formula; space group; case; functional; remark; result
O-covered Mo(110) (0.50 ML, threefold sites, 2×1); -; "C atom (in CH3O; bonded to 3 H and O) of reacted SiMe3(OMe) (split into C3H9Si (on O) and CH3O (on Mo)), at a coverage of 0.89/nm²"; r2SCAN on r2SCAN+rVV10 geometries; other products may be lower; "Bader charge of C (ground state) 0.44 e; Bader charge of C (with the core hole, counting its charge) -0.65 e; adsorbate's gain of Bader electrons with the core hole (which overstates the charge transfer) 0.43"
gaseous AlH2(PH3); -; name: dihydrido(phosphine)aluminium; ωB97X-D3(BJ); -; "Al-H distance (center to ligand) 1.597 Å; Al-P distance 2.463 Å; H-Al-H angle 121 degrees; H-Al-P angle 99 degrees"
gas-phase reaction GePh4 → GePh3 + Ph; -; -; a collision-limit estimate on ωB97M(2)//PBE0-D3(BJ); not checked against measurements; "log10 of an upper bound on the high-pressure rate constant in s⁻¹ (200 °C) -22.3; log10 of an upper bound on the high-pressure rate constant in s⁻¹ (300 °C) -14.8; log10 of an upper bound on the high-pressure rate constant in s⁻¹ (400 °C) -9.5"
amorphous SiO₂ with a free OH density of 1.4 nm⁻²; -; etch step (*O)3Si(OH) + HF(g) → (*O)2SiF(OH) + *OH (HF breaking the Si-O back bond, with a neighbouring group of the surface as the proton's relay), reaction site: Si, initial bonds to O: 1.62, 1.64, 1.64 and 1.66 Å, bond broken: 1.64 Å, cell area: 1.45 nm²; r2SCAN+rVV10; "one patch of a glass that a learned potential made; one site of one small amorphous model; other bonds change too; the product has a lower form; the surface is metastable, as it has a lower form; charges from the smooth valence density"; total Bader charge of the atoms that came from the gas (with the products adsorbed) -0.20 e
the C54 TiSi2(001) / 4 atomic planes of hcp Ti(0001) / bcc Mo(110) junction; -; listed from the bottom up, matched at 7:19:21 surface cells, strained by up to 2.9%, each crystal's close-packed rows turned from the last one's by 11° then 0°, with a the shortest axis and c the longest; PBEsol + Landauer transport; "the same calculation in r2SCAN missed its lab check on sharp joins of pure metals; an idealized interface; its magnetic state is unsure; a lower structure may exist"; "specific resistance 3.99 fΩ m²; mean electron reflection probability (incident from the lower TiSi2) 64.1 %; mean electron reflection probability (incident from the upper Mo) 84.7 %; Landauer conductance per area 0.1866 ×10¹⁵ S/m²"
the gas-phase dissociation Mo(NtBu)H → Mo(NtBu) + H; -; -; CCSD(T)//ωB97X-D3(BJ); "not checked against measurements; some of this molecule's thresholds have a large triples correction; a ground state's spin is unsure; spin-contaminated"; bond dissociation energy at 0 K 2.90 eV
amorphous HfO₂ with 6.7×10¹⁴ OH/cm²; -; "reaction O-H* + HfCp(NMe2)3 → O-Hf(C5H5)(NMe2)2* + HNMe2 (HfCp(NMe2)3 = (cyclopentadienyl)tris(dimethylamido)hafnium) at a full inhibitor layer of butylamine (bound by BuNH2 + OH* → C4H10N* + H2O; 4.2 per nm²), 1.19 nm² of surface per supercell"; optB88-vdW//r2SCAN+rVV10; "not checked against measurements; a higher saddle may lie on the way; from a constrained structure, not a true saddle; one patch of a glass that a learned potential made; the true top may be higher"; "transition-state energy (relative to the separated reactants) 2.03 eV; activation barrier (from the adsorbed state) 3.15 eV; shift of the transition-state energy by the inhibitor (inhibited less uninhibited surface, each at its best site) 3.76 eV"
breaking of the Si-O bond in a cluster model of SiO₂, SiF₃-OSiF₃, by HF with H₃O⁺ participation in the aqueous phase; -; 3 extra explicit H2O, [preassociated etchant] = 1 M, associative mechanism; ωB97M-V/C-PCM//B3LYP-D4; "this method missed its lab check; the change with temperature is unreliable; rough, as its top isn't a saddle"; log10 of the Eyring rate per bond in s⁻¹ (80 °C, 1 mol/L of preassociated etchant) 0.9
bare TiN(100); -; "bis(ethylbenzene)molybdenum adsorbed on a full inhibitor layer of trimethoxy(propyl)silane (bound by Si(nPr)(OMe)3 → SiC5H13O2* + CH3O*; 1.7 per nm²), less one molecule per cell,, 1.78 nm² cell"; optB88-vdW//r2SCAN+rVV10; "not checked against measurements; its electronic state is in doubt"; molecular adsorption energy (negative if bound) -1.17 eV
otherwise clean Si(001)-(2×1) with all first-layer atoms being Ge; -; "reaction PH* → P* + H* (decomposition of an adsorbed fragment; the group's H moves to a surface Ge atom that is bonded to its site) bridging neighbouring atoms of two dimers in one row (Ge and Ge), slab model with a 2.36 nm² lateral cell"; r2SCAN+rVV10; "this method missed its lab check on barriers; other bonds change too; the path was followed in a higher electronic state; the surface rearranged as it relaxed"; "activation barrier (from the start of the path) 1.24 eV; reverse barrier 0.75 eV"
Sb replacing Si at the (110) twin boundary in NiSi with the MnP structure; -; 0.68 nm² per solute atom; RPBE; not checked against measurements; segregation energy from a substitutional site in bulk NiSi (negative if bound) (most stable site) -0.19 eV
Ta₂C; P-3m1; Mo impurity, Δμ_i ≤ 0 and vacancy E_f ≥ 0 as the only bounds on the rich limits, no limits from other compounds; optB86b-vdW on r2SCAN geometries; the same calculation in r2SCAN missed its lab check; "equilibrium activation energy of diffusion by Ta vacancies, from its most stable site (Ta-rich) 8.53 eV; equilibrium activation energy of diffusion by Ta vacancies, from its most stable site (C-rich) 7.54 eV"